Calculated properties

Ga-doped, O-deficient tetragonal Hf₀.₇₅Zr₀.₂₅O₂ (P42/nmc) with Ga on 12.5% of cation sites and compensating vacancies on 3.12% of O sites, stress-free, one quasi-random Hf21Zr7Ga4O62 cell by DFT-PBEsol (remark: not checked against measurements; the tetragonal cell is distorted, and is tetragonal only on average) → minimum pseudocubic lattice parameter 5.032 angstrom, pseudocubic lattice parameter bpc, with apc ≤ bpc ≤ cpc 5.075 angstrom, longest pseudocubic axis 5.116 angstrom